{"compound": "amorphous As37Sb22Te41", "method": "r2SCAN+rVV10", "remark": "a learned potential made the glass", "average BEC of As [e]": 0.24, "average BEC of Sb [e]": 2.74, "average BEC of Te [e]": -1.60}